Computed values

[PBEsol] Ta3Ru2Al [No. 123]: density of states within about 0.2 eV of the Fermi level = 0.708 states/eV per atom, shear modulus (Hill average) = 83.42 GPa, Young's modulus (Hill average) = 220.0 GPa, elastic constant C11 = 398.4 GPa, elastic constant C12 = 108.5 GPa, elastic constant C13 = 143.3 GPa